At the r2SCAN level, substitutional Ga on the Si site at the C core of the basal 90° Shockley partial dislocation in hexagonal SiC (P63mc) (4H polytype, Burgers vector 1/3⟨1-100⟩, line along ⟨11-20⟩, glide plane (0001), core structure: glide set, with the double-period reconstruction, one defect per 12.3 Å of line) (remark: not checked against measurements) shows a Fermi level above the bulk VBM at which the defect in the bulk changes between charge states 0 and -1 of 0.13 eV. According to rev-vdW-DF2, the reaction CHCHC* → C2H2* + C* on Si-terminated hexagonal MoSi2(10-11) (remark: this method missed its lab check; the saddle has no imaginary mode on a rigid slab; the barrier may be too low, as DFT didn't follow the whole path) has a reaction barrier measured from the adsorbed reactant of 1.75 eV.